Calculated properties

r2SCAN+rVV10 run on Ba2ZrSe2S2 in I4/mmm finished: cell volume per atom = 29 A^3/atom
G0W0 with spin-orbit coupling run on Ca2GaPN4 in Pmn2_1 finished: theoretical VBM–CBM gap = 2.9 eV